Relaxed structures from a DFT study of the reaction N-H* + SiMe2Cl2 → N-SiMe2Cl* + HCl (first ligand exchange) on β-Si3N4(0001) with 6.0 NH2 and 6.0 NH per nm²

They can include metastable forms, forms that only their symmetry keeps from distorting, and reference structures, such as a clean host or a free molecule. Many lattices were held, and may come from another functional. Learned potentials proposed many of the starting structures, and made any amorphous part.

A slab (2 C, 1 Cl, 50 H, 69 N and 46 Si atoms), relaxed in r2SCAN+rVV10 with the first 60 atoms held:
168
Lattice="13.1581 0 0 -6.5791 11.3953 0 0 0 27.5" pbc="T T F"
H 10.907 0.976 6
H 6.859 1.361 6
H 1.971 1.461 6
H 4.328 4.775 6
H 0.28 5.159 6
H 8.55 5.26 6
H -2.251 8.573 6
H 6.859 8.958 6
H 1.971 9.058 6
H 4.546 1.866 6.36
H -0.657 2.727 6.36
H 9.269 3.005 6.359
H -2.033 5.664 6.36
H 5.922 6.525 6.36
H 2.689 6.803 6.359
H 4.546 9.463 6.36
H -0.657 10.323 6.36
H -3.89 10.602 6.359
N 8.772 0 7.197
Si 10.487 0.212 7.197
Si 7.731 1.379 7.197
Si 1.52 2.207 7.197
N -0.203 2.392 7.197
N 4.609 2.426 7.197
N 8.752 2.779 7.197
N 2.193 3.798 7.197
Si 3.908 4.011 7.197
Si 1.152 5.177 7.197
Si 8.099 6.006 7.197
N -1.97 6.225 7.197
N 6.376 6.191 7.197
N 2.173 6.577 7.197
N -4.386 7.597 7.197
Si -2.672 7.809 7.197
Si 7.731 8.975 7.197
Si 1.52 9.804 7.197
N -0.203 9.989 7.197
N 4.609 10.023 7.197
N -4.406 10.375 7.197
N 4.386 0 8.649
N 10.985 1.02 8.649
N 1.97 1.372 8.649
N 6.783 1.406 8.649
Si 5.059 1.591 8.649
Si -1.152 2.42 8.649
Si 9.251 3.586 8.649
N -2.193 3.799 8.649
N 4.406 4.818 8.649
N 0.203 5.205 8.649
N 8.549 5.171 8.649
Si -1.52 5.389 8.649
Si 5.427 6.218 8.649
Si 2.672 7.384 8.649
N 4.386 7.597 8.649
N -2.173 8.617 8.649
N 1.97 8.969 8.649
N 6.782 9.003 8.649
Si 5.059 9.188 8.649
Si -1.152 10.017 8.649
Si -3.908 11.183 8.649
Si 10.493 0.2 10.104
Si 7.739 1.39 10.102
Si 1.504 2.207 10.101
N -0.22 2.39 10.094
N 4.617 2.414 10.092
N 8.761 2.79 10.093
N 2.192 3.799 10.131
Si 3.914 3.998 10.1
Si 1.159 5.189 10.101
Si 8.087 6.006 10.101
N -1.961 6.212 10.093
N 6.362 6.189 10.093
N 2.182 6.59 10.093
N -4.385 7.597 10.132
Si -2.664 7.798 10.102
Si 7.739 8.987 10.102
Si 1.504 9.801 10.106
N -0.219 9.989 10.093
N 4.617 10.009 10.096
N -4.399 10.389 10.093
N 2.192 11.392 10.139
N 4.383 0.002 11.639
N 10.987 1 11.559
N 1.948 1.375 11.555
N 6.796 1.424 11.555
Si 5.076 1.585 11.552
Si -1.165 2.406 11.555
Si 9.248 3.6 11.555
N -2.192 3.798 11.643
N 4.413 4.8 11.554
N 0.216 5.225 11.555
N 8.531 5.172 11.554
Si -1.506 5.385 11.555
Si 5.421 6.205 11.554
Si 2.674 7.4 11.55
N 4.39 7.596 11.646
N -2.164 8.599 11.556
N 1.941 8.967 11.567
N 6.797 9.017 11.556
Si 5.078 9.185 11.556
Si -1.166 10.009 11.553
Si -3.914 11.198 11.554
N -0.158 2.427 12.934
N 4.552 2.445 12.931
N 8.763 2.72 12.935
N -2.019 6.249 12.936
N 6.424 6.219 12.937
N 2.206 6.5 12.937
N -0.164 10.045 12.933
N 4.555 10.05 12.934
N -4.402 10.322 12.936
Si 10.476 0.23 13.029
Si 7.721 1.368 13.021
Si 1.534 2.205 13.018
Si 3.897 4.017 13.012
Si 1.144 5.152 13.015
Si 8.12 6.006 13.017
Si -2.68 7.824 13.018
Si 7.726 8.96 13.02
Si 1.525 9.818 13.029
N 8.769 0.001 13.205
N 2.194 3.794 13.179
N -4.383 7.596 13.178
H 4.126 1.811 13.609
H 9.521 2.667 13.618
H -0.497 3.106 13.618
H -2.446 5.616 13.614
H 3.008 6.367 13.562
H 6.093 6.914 13.609
H -3.646 10.279 13.62
H -0.505 10.732 13.608
H 4.231 9.42 13.663
H 1.892 7.88 14.132
N 10.925 1.137 14.427
N 6.696 1.324 14.406
N 2.095 1.373 14.424
N 4.336 4.929 14.416
N 0.141 5.097 14.417
N 8.684 5.172 14.42
N -2.228 8.726 14.421
N 1.956 8.872 14.406
N 6.728 8.877 14.42
H 11.91 1.35 14.516
H 6.023 2.073 14.497
H 8.384 4.215 14.549
H 5.316 5.155 14.529
H -0.537 5.838 14.531
H -1.245 8.936 14.535
H 1.782 0.419 14.551
H 6.063 9.612 14.611
H 10.574 0.733 15.288
H 7.163 1.133 15.281
H 2.015 1.904 15.281
H 3.936 4.579 15.277
H 0.636 4.91 15.279
H 8.622 5.7 15.281
H -2.646 8.403 15.284
H 7.189 8.576 15.269
Si 2.132 9.066 16.077
H 0.1 10.449 16.437
H 2.502 6.668 16.457
H 8.166 0.01 16.626
Cl 4.109 9.595 16.591
H 0.809 7.1 16.759
C 1.123 10.435 16.826
C 1.846 7.424 16.9
H 1.081 10.319 17.913
H 2.053 7.472 17.972

A slab (2 C, 1 Cl, 50 H, 69 N and 46 Si atoms), relaxed in r2SCAN+rVV10 with the first 60 atoms held:
168
Lattice="13.1581 0 0 -6.5791 11.3953 0 0 0 27.5" pbc="T T F"
H 10.907 0.976 6
H 6.859 1.361 6
H 1.971 1.461 6
H 4.328 4.775 6
H 0.28 5.159 6
H 8.55 5.26 6
H -2.251 8.573 6
H 6.859 8.958 6
H 1.971 9.058 6
H 4.546 1.866 6.36
H -0.657 2.727 6.36
H 9.269 3.005 6.359
H -2.033 5.664 6.36
H 5.922 6.525 6.36
H 2.689 6.803 6.359
H 4.546 9.463 6.36
H -0.657 10.323 6.36
H -3.89 10.602 6.359
N 8.772 0 7.197
Si 10.487 0.212 7.197
Si 7.731 1.379 7.197
Si 1.52 2.207 7.197
N -0.203 2.392 7.197
N 4.609 2.426 7.197
N 8.752 2.779 7.197
N 2.193 3.798 7.197
Si 3.908 4.011 7.197
Si 1.152 5.177 7.197
Si 8.099 6.006 7.197
N -1.97 6.225 7.197
N 6.376 6.191 7.197
N 2.173 6.577 7.197
N -4.386 7.597 7.197
Si -2.672 7.809 7.197
Si 7.731 8.975 7.197
Si 1.52 9.804 7.197
N -0.203 9.989 7.197
N 4.609 10.023 7.197
N -4.406 10.375 7.197
N 4.386 0 8.649
N 10.985 1.02 8.649
N 1.97 1.372 8.649
N 6.783 1.406 8.649
Si 5.059 1.591 8.649
Si -1.152 2.42 8.649
Si 9.251 3.586 8.649
N -2.193 3.799 8.649
N 4.406 4.818 8.649
N 0.203 5.205 8.649
N 8.549 5.171 8.649
Si -1.52 5.389 8.649
Si 5.427 6.218 8.649
Si 2.672 7.384 8.649
N 4.386 7.597 8.649
N -2.173 8.617 8.649
N 1.97 8.969 8.649
N 6.782 9.003 8.649
Si 5.059 9.188 8.649
Si -1.152 10.017 8.649
Si -3.908 11.183 8.649
Si 10.493 0.2 10.102
Si 7.739 1.389 10.102
Si 1.506 2.208 10.101
N -0.218 2.392 10.092
N 4.618 2.413 10.094
N 8.761 2.791 10.093
N 2.193 3.799 10.132
Si 3.915 3.998 10.1
Si 1.159 5.189 10.1
Si 8.087 6.006 10.101
N -1.961 6.213 10.093
N 6.361 6.19 10.093
N 2.184 6.59 10.092
N -4.385 7.597 10.132
Si -2.664 7.798 10.102
Si 7.738 8.987 10.102
Si 1.504 9.801 10.105
N -0.22 9.989 10.094
N 4.616 10.008 10.096
N -4.4 10.389 10.093
N 2.192 11.392 10.136
Si 2.674 7.399 11.549
N 4.381 0.002 11.64
N 10.991 1.001 11.553
N 1.951 1.376 11.554
N 6.795 1.422 11.557
Si 5.076 1.585 11.554
Si -1.164 2.407 11.553
Si 9.249 3.601 11.554
N -2.19 3.799 11.642
N 4.416 4.798 11.556
N 0.218 5.227 11.555
N 8.532 5.173 11.554
Si -1.504 5.387 11.555
Si 5.421 6.205 11.555
N 4.39 7.597 11.647
N -2.165 8.601 11.556
N 1.94 8.965 11.567
N 6.795 9.018 11.557
Si 5.076 9.187 11.559
Si -1.167 10.01 11.554
Si -3.915 11.198 11.554
N -0.153 2.43 12.929
N 4.564 2.443 12.939
N 8.765 2.723 12.933
N 6.424 6.218 12.938
N -2.019 6.251 12.936
N 2.211 6.498 12.936
N -0.165 10.049 12.935
N 4.557 10.053 12.938
N -4.407 10.323 12.937
Si 10.477 0.235 13.025
Si 7.727 1.369 13.019
Si 1.537 2.205 13.017
Si 3.903 4.015 13.014
Si 1.147 5.15 13.014
Si 8.119 6.006 13.018
Si -2.684 7.825 13.017
Si 7.722 8.962 13.022
Si 1.525 9.818 13.028
N 8.771 0.001 13.192
N 2.199 3.793 13.179
N -4.388 7.598 13.18
H 4.138 1.81 13.618
H 9.53 2.659 13.609
H -0.494 3.107 13.612
H -2.444 5.618 13.615
H 3.016 6.358 13.555
H 6.09 6.907 13.615
H -3.65 10.28 13.621
H -0.506 10.733 13.613
H 4.198 9.424 13.654
H 1.938 7.878 14.106
N 10.918 1.167 14.404
N 6.734 1.325 14.435
N 2.098 1.375 14.424
N 4.34 4.929 14.417
N 0.143 5.09 14.414
N 8.686 5.173 14.42
N -2.237 8.731 14.417
N 1.973 8.868 14.395
N 6.722 8.883 14.429
H 11.902 1.379 14.509
H 6.062 2.077 14.531
H 8.398 4.212 14.545
H 5.321 5.139 14.544
H -0.533 5.83 14.545
H -1.259 8.959 14.532
H 1.781 0.425 14.561
H 6.066 9.633 14.604
H 10.534 0.801 15.267
H 7.276 1.217 15.284
H 2.034 1.912 15.279
H 3.916 4.599 15.275
H 0.627 4.864 15.273
H 8.625 5.698 15.282
H -2.653 8.415 15.283
H 7.211 8.625 15.276
Si 1.942 9.022 16.083
H 0.109 10.697 16.175
H 3.098 6.869 16.381
H 1.353 6.706 16.65
Cl 3.549 10.206 16.748
C 2.223 7.346 16.833
H -0.411 9.116 16.753
C 0.417 9.833 16.77
H 0.56 10.156 17.804
H 2.381 7.413 17.912

A slab (2 C, 1 Cl, 50 H, 69 N and 46 Si atoms), relaxed in r2SCAN+rVV10 with the first 60 atoms held:
168
Lattice="13.1581 0 0 -6.5791 11.3953 0 0 0 27.5" pbc="T T F"
H 10.907 0.976 6
H 6.859 1.361 6
H 1.971 1.461 6
H 4.328 4.775 6
H 0.28 5.159 6
H 8.55 5.26 6
H -2.251 8.573 6
H 6.859 8.958 6
H 1.971 9.058 6
H 4.546 1.866 6.36
H -0.657 2.727 6.36
H 9.269 3.005 6.359
H -2.033 5.664 6.36
H 5.922 6.525 6.36
H 2.689 6.803 6.359
H 4.546 9.463 6.36
H -0.657 10.323 6.36
H -3.89 10.602 6.359
N 8.772 0 7.197
Si 10.487 0.212 7.197
Si 7.731 1.379 7.197
Si 1.52 2.207 7.197
N -0.203 2.392 7.197
N 4.609 2.426 7.197
N 8.752 2.779 7.197
N 2.193 3.798 7.197
Si 3.908 4.011 7.197
Si 1.152 5.177 7.197
Si 8.099 6.006 7.197
N -1.97 6.225 7.197
N 6.376 6.191 7.197
N 2.173 6.577 7.197
N -4.386 7.597 7.197
Si -2.672 7.809 7.197
Si 7.731 8.975 7.197
Si 1.52 9.804 7.197
N -0.203 9.989 7.197
N 4.609 10.023 7.197
N -4.406 10.375 7.197
N 4.386 0 8.649
N 10.985 1.02 8.649
N 1.97 1.372 8.649
N 6.783 1.406 8.649
Si 5.059 1.591 8.649
Si -1.152 2.42 8.649
Si 9.251 3.586 8.649
N -2.193 3.799 8.649
N 4.406 4.818 8.649
N 0.203 5.205 8.649
N 8.549 5.171 8.649
Si -1.52 5.389 8.649
Si 5.427 6.218 8.649
Si 2.672 7.384 8.649
N 4.386 7.597 8.649
N -2.173 8.617 8.649
N 1.97 8.969 8.649
N 6.782 9.003 8.649
Si 5.059 9.188 8.649
Si -1.152 10.017 8.649
Si -3.908 11.183 8.649
Si 10.493 0.2 10.103
Si 7.739 1.389 10.102
Si 1.505 2.207 10.101
N -0.22 2.391 10.094
N 4.617 2.414 10.092
N 8.761 2.79 10.093
N 2.192 3.799 10.132
Si 3.914 3.998 10.1
Si 1.159 5.189 10.101
Si 8.087 6.006 10.101
N -1.961 6.212 10.093
N 6.362 6.19 10.093
N 2.183 6.59 10.093
N -4.385 7.597 10.131
Si -2.664 7.798 10.102
Si 7.738 8.987 10.102
Si 1.504 9.801 10.105
N -0.219 9.988 10.094
N 4.617 10.009 10.096
N -4.4 10.389 10.093
N 2.192 11.392 10.137
N 4.383 0.002 11.64
N 10.988 1.001 11.558
N 1.949 1.375 11.555
N 6.795 1.423 11.554
Si 5.075 1.586 11.552
Si -1.165 2.407 11.555
Si 9.248 3.6 11.555
N -2.192 3.799 11.644
N 4.413 4.8 11.554
N 0.216 5.226 11.555
N 8.532 5.173 11.554
Si -1.505 5.386 11.555
Si 5.421 6.205 11.554
Si 2.674 7.399 11.55
N 4.39 7.597 11.646
N -2.164 8.6 11.556
N 1.942 8.966 11.567
N 6.796 9.017 11.556
Si 5.078 9.185 11.557
Si -1.166 10.009 11.554
Si -3.914 11.198 11.554
N -0.157 2.428 12.934
N 4.554 2.446 12.932
N 8.761 2.722 12.935
N -2.018 6.25 12.937
N 6.424 6.219 12.937
N 2.207 6.501 12.937
N -0.163 10.043 12.934
N 4.555 10.051 12.934
N -4.404 10.322 12.937
Si 10.475 0.232 13.028
Si 7.721 1.369 13.02
Si 1.535 2.205 13.018
Si 3.898 4.017 13.012
Si 1.144 5.152 13.015
Si 8.12 6.006 13.017
Si -2.68 7.824 13.018
Si 7.725 8.961 13.02
Si 1.527 9.818 13.027
N 8.768 0.002 13.2
N 2.194 3.794 13.178
N -4.384 7.597 13.178
H 4.13 1.811 13.611
H 9.519 2.666 13.618
H -0.496 3.107 13.617
H -2.446 5.617 13.615
H 3.009 6.365 13.561
H 6.093 6.914 13.609
H -3.646 10.279 13.62
H -0.504 10.73 13.609
H 4.228 9.422 13.663
H 1.906 7.883 14.133
N 10.922 1.141 14.425
N 6.7 1.322 14.408
N 2.096 1.374 14.424
N 4.336 4.93 14.416
N 0.142 5.096 14.417
N 8.684 5.173 14.42
N -2.231 8.728 14.421
N 1.965 8.876 14.405
N 6.726 8.876 14.421
H 11.906 1.357 14.514
H 6.031 2.074 14.511
H 8.386 4.216 14.55
H 5.316 5.154 14.53
H -0.538 5.837 14.531
H -1.248 8.938 14.539
H 1.782 0.422 14.556
H 6.065 9.614 14.613
H 10.571 0.736 15.285
H 7.172 1.122 15.279
H 2.023 1.908 15.281
H 3.934 4.582 15.277
H 0.638 4.91 15.279
H 8.625 5.702 15.281
H -2.653 8.41 15.284
H 7.191 8.578 15.269
Si 2.124 9.07 16.079
H 2.57 6.681 16.425
H 0.047 10.396 16.403
Cl 4.078 9.67 16.608
H 1.497 11.381 16.687
H 0.873 7.06 16.768
C 1.054 10.392 16.83
C 1.902 7.413 16.891
H 0.971 10.232 17.909
H 2.131 7.456 17.958

A slab (2 C, 1 Cl, 50 H, 69 N and 46 Si atoms), relaxed in r2SCAN+rVV10 with the first 60 atoms held:
168
Lattice="13.1581 0 0 -6.5791 11.3953 0 0 0 27.5" pbc="T T F"
H 10.907 0.976 6
H 6.859 1.361 6
H 1.971 1.461 6
H 4.328 4.775 6
H 0.28 5.159 6
H 8.55 5.26 6
H -2.251 8.573 6
H 6.859 8.958 6
H 1.971 9.058 6
H 4.546 1.866 6.36
H -0.657 2.727 6.36
H 9.268 3.005 6.359
H -2.033 5.664 6.36
H 5.922 6.525 6.36
H 2.69 6.803 6.359
H 4.546 9.463 6.36
H -0.657 10.323 6.36
H -3.89 10.602 6.359
N 8.772 0 7.197
Si 10.487 0.212 7.197
Si 7.731 1.378 7.197
Si 1.52 2.207 7.197
N -0.203 2.392 7.197
N 4.609 2.426 7.197
N 8.752 2.779 7.197
N 2.193 3.798 7.197
Si 3.908 4.011 7.197
Si 1.152 5.177 7.197
Si 8.099 6.006 7.197
N -1.97 6.225 7.197
N 6.376 6.19 7.197
N 2.173 6.577 7.197
N -4.386 7.597 7.197
Si -2.672 7.809 7.197
Si 7.731 8.975 7.197
Si 1.52 9.804 7.197
N -0.203 9.989 7.197
N 4.609 10.023 7.197
N -4.406 10.375 7.197
N 4.386 0 8.649
N 10.985 1.02 8.649
N 1.97 1.372 8.649
N 6.782 1.406 8.649
Si 5.059 1.591 8.649
Si -1.152 2.42 8.649
Si 9.251 3.586 8.649
N -2.193 3.798 8.649
N 4.406 4.818 8.649
N 0.203 5.205 8.649
N 8.549 5.171 8.649
Si -1.52 5.39 8.649
Si 5.427 6.218 8.649
Si 2.672 7.384 8.649
N 4.386 7.597 8.649
N -2.173 8.617 8.649
N 1.97 8.969 8.649
N 6.782 9.003 8.649
Si 5.059 9.188 8.649
Si -1.152 10.017 8.649
Si -3.908 11.183 8.649
Si 10.492 0.2 10.104
Si 7.738 1.39 10.102
Si 1.504 2.207 10.102
N -0.22 2.39 10.095
N 4.617 2.414 10.093
N 8.762 2.79 10.093
N 2.192 3.799 10.133
Si 3.913 3.998 10.1
Si 1.159 5.189 10.101
Si 8.087 6.006 10.102
N -1.962 6.212 10.094
N 6.361 6.189 10.093
N 2.182 6.59 10.094
N -4.385 7.597 10.131
Si -2.664 7.798 10.102
Si 7.738 8.987 10.102
Si 1.504 9.802 10.106
N -0.219 9.989 10.094
N 4.617 10.009 10.096
N -4.4 10.389 10.093
N 2.192 11.392 10.137
N 4.382 0.002 11.639
N 10.987 1 11.56
N 1.948 1.375 11.555
N 6.796 1.424 11.555
Si 5.076 1.586 11.552
Si -1.165 2.406 11.556
Si 9.248 3.6 11.555
N -2.192 3.798 11.644
N 4.412 4.801 11.555
N 0.216 5.225 11.555
N 8.531 5.173 11.555
Si -1.506 5.385 11.555
Si 5.421 6.205 11.555
Si 2.673 7.4 11.551
N 4.39 7.596 11.647
N -2.164 8.6 11.556
N 1.942 8.967 11.568
N 6.797 9.017 11.556
Si 5.078 9.185 11.557
Si -1.166 10.01 11.553
Si -3.914 11.199 11.554
N -0.159 2.426 12.935
N 4.551 2.446 12.931
N 8.762 2.721 12.936
N -2.018 6.25 12.936
N 6.424 6.218 12.937
N 2.205 6.501 12.937
N -0.165 10.044 12.933
N 4.556 10.05 12.934
N -4.402 10.323 12.936
Si 10.475 0.23 13.03
Si 7.721 1.369 13.022
Si 1.534 2.205 13.018
Si 3.896 4.018 13.012
Si 1.144 5.152 13.015
Si 8.12 6.007 13.018
Si -2.679 7.824 13.018
Si 7.727 8.961 13.02
Si 1.525 9.819 13.028
N 8.768 0.002 13.205
N 2.193 3.794 13.179
N -4.383 7.596 13.178
H 4.127 1.811 13.61
H 9.519 2.67 13.62
H -0.499 3.103 13.62
H -2.443 5.616 13.616
H 3.005 6.369 13.563
H 6.093 6.912 13.61
H -3.646 10.281 13.621
H -0.508 10.729 13.608
H 4.237 9.42 13.665
H 1.882 7.883 14.138
N 10.924 1.134 14.43
N 6.695 1.327 14.406
N 2.094 1.374 14.425
N 4.335 4.929 14.417
N 0.142 5.099 14.419
N 8.682 5.174 14.422
N -2.229 8.724 14.422
N 1.951 8.875 14.408
N 6.73 8.877 14.42
H 11.91 1.342 14.523
H 6.023 2.077 14.499
H 5.315 5.152 14.534
H -0.533 5.842 14.536
H -1.245 8.93 14.543
H 1.779 0.421 14.556
H 8.38 4.218 14.556
H 6.066 9.613 14.614
H 10.569 0.73 15.289
H 7.156 1.128 15.282
H 2.019 1.907 15.281
H 3.93 4.581 15.277
H 0.636 4.907 15.28
H 8.627 5.705 15.281
H -2.653 8.405 15.283
H 7.187 8.569 15.267
Si 2.145 9.075 16.076
H 8.239 0.042 16.544
H 2.434 6.669 16.458
H 0.15 10.5 16.483
Cl 4.14 9.547 16.576
H 0.764 7.163 16.789
C 1.192 10.488 16.816
C 1.813 7.449 16.911
H 1.21 10.423 17.908
H 2.042 7.49 17.979

A slab (2 C, 1 Cl, 50 H, 69 N and 46 Si atoms), relaxed in r2SCAN+rVV10 with the first 60 atoms held:
168
Lattice="13.1581 0 0 -6.5791 11.3953 0 0 0 27.5" pbc="T T F"
H 10.907 0.976 6
H 6.859 1.361 6
H 1.971 1.461 6
H 4.328 4.775 6
H 0.28 5.159 6
H 8.55 5.26 6
H -2.251 8.573 6
H 6.859 8.958 6
H 1.971 9.058 6
H 4.546 1.866 6.36
H -0.657 2.727 6.36
H 9.269 3.005 6.359
H -2.033 5.664 6.36
H 5.922 6.525 6.36
H 2.689 6.803 6.359
H 4.546 9.463 6.36
H -0.657 10.323 6.36
H -3.89 10.602 6.359
N 8.772 0 7.197
Si 10.487 0.212 7.197
Si 7.731 1.379 7.197
Si 1.52 2.207 7.197
N -0.203 2.392 7.197
N 4.609 2.426 7.197
N 8.752 2.779 7.197
N 2.193 3.798 7.197
Si 3.908 4.011 7.197
Si 1.152 5.177 7.197
Si 8.099 6.006 7.197
N -1.97 6.225 7.197
N 6.376 6.191 7.197
N 2.173 6.577 7.197
N -4.386 7.597 7.197
Si -2.672 7.809 7.197
Si 7.731 8.975 7.197
Si 1.52 9.804 7.197
N -0.203 9.989 7.197
N 4.609 10.023 7.197
N -4.406 10.375 7.197
N 4.386 0 8.649
N 10.985 1.02 8.649
N 1.97 1.372 8.649
N 6.783 1.406 8.649
Si 5.059 1.591 8.649
Si -1.152 2.42 8.649
Si 9.251 3.586 8.649
N -2.193 3.799 8.649
N 4.406 4.818 8.649
N 0.203 5.205 8.649
N 8.549 5.171 8.649
Si -1.52 5.389 8.649
Si 5.427 6.218 8.649
Si 2.672 7.384 8.649
N 4.386 7.597 8.649
N -2.173 8.617 8.649
N 1.97 8.969 8.649
N 6.782 9.003 8.649
Si 5.059 9.188 8.649
Si -1.152 10.017 8.649
Si -3.908 11.183 8.649
Si 10.493 0.2 10.101
Si 7.738 1.39 10.104
Si 1.506 2.208 10.101
N -0.219 2.392 10.092
N 4.619 2.413 10.095
N 8.761 2.791 10.094
N 2.193 3.799 10.132
Si 3.915 3.997 10.101
Si 1.159 5.189 10.1
Si 8.086 6.007 10.101
N -1.962 6.212 10.094
N 6.361 6.191 10.093
N 2.182 6.59 10.093
N -4.386 7.598 10.131
Si -2.665 7.798 10.102
Si 7.738 8.988 10.101
Si 1.504 9.803 10.104
N -0.219 9.988 10.094
N 4.616 10.009 10.094
N -4.4 10.39 10.093
N 2.193 11.393 10.136
Si 2.671 7.4 11.55
N 4.385 0.001 11.643
N 10.992 1.001 11.553
N 1.952 1.375 11.553
N 6.799 1.42 11.559
Si 5.08 1.585 11.557
Si -1.164 2.41 11.553
Si 9.245 3.601 11.556
N -2.194 3.799 11.646
N 4.412 4.802 11.554
N 0.216 5.224 11.555
N 8.53 5.174 11.555
Si -1.506 5.387 11.556
Si 5.419 6.206 11.554
N 4.387 7.597 11.647
N -2.168 8.601 11.554
N 1.946 8.97 11.564
N 6.792 9.019 11.554
Si 5.074 9.186 11.555
Si -1.165 10.007 11.555
Si -3.912 11.198 11.555
N -0.149 2.435 12.927
N 4.567 2.451 12.937
N 8.751 2.726 12.937
N 6.421 6.22 12.938
N -2.017 6.254 12.937
N 2.199 6.505 12.937
N -0.162 10.03 12.935
N 4.552 10.051 12.936
N -4.405 10.322 12.936
Si 10.475 0.236 13.02
Si 7.719 1.368 13.032
Si 1.542 2.208 13.016
Si 3.903 4.019 13.015
Si 1.144 5.152 13.014
Si 8.117 6.006 13.018
Si -2.683 7.827 13.02
Si 7.724 8.959 13.014
Si 1.528 9.82 13.024
N 8.772 0.003 13.202
N 2.198 3.797 13.18
N 8.769 7.596 13.175
H 4.155 1.817 13.623
H 9.508 2.685 13.622
H -0.487 3.121 13.603
H -2.434 5.621 13.621
H 2.997 6.38 13.568
H 6.085 6.904 13.617
H 4.168 9.413 13.63
H -3.639 10.261 13.611
H -0.516 10.692 13.627
H 1.863 7.892 14.13
N 10.948 1.163 14.392
N 6.723 1.298 14.43
N 2.101 1.374 14.42
N 4.337 4.934 14.418
N 0.143 5.089 14.417
N 8.676 5.176 14.425
N -2.262 8.735 14.42
N 1.993 8.88 14.397
N 6.716 8.897 14.422
H 1.808 0.415 14.545
H 11.93 1.394 14.472
H 5.32 5.138 14.548
H 6.049 2.027 14.609
H 8.363 4.226 14.566
H -0.525 5.833 14.567
H -1.291 8.955 14.595
H 6.084 9.677 14.55
H 7.114 0.908 15.275
H 10.562 0.865 15.276
H 2.047 1.899 15.283
H 3.908 4.612 15.276
H 0.614 4.824 15.271
H 8.63 5.715 15.28
H -2.716 8.438 15.274
H 7.225 8.699 15.274
Si 1.979 9.058 16.083
H 4.119 10.282 16.353
H 1.598 6.665 16.47
H 3.322 7.055 16.542
H 2.717 11.371 16.51
C 3.103 10.377 16.749
C 2.324 7.398 16.836
Cl 0.089 9.661 16.794
H 3.149 10.302 17.84
H 2.266 7.424 17.926
